| formula | functional | remark | 200 °C forward rate constant, log10(k/s⁻¹) | 300 °C forward rate constant, log10(k/s⁻¹) | 400 °C forward rate constant, log10(k/s⁻¹) |
|---|---|---|---|---|---|
| dissociation of adsorbed CH2NH2 into CHNH2* and H* on Si-terminated t-MoSi2(112) (tetragonal) | harmonic transition-state theory on optB88-vdW//rev-vdW-DF2 | the same calculation in rev-vdW-DF2 missed its lab check on barriers | -1.9 | 0.6 | 2.4 |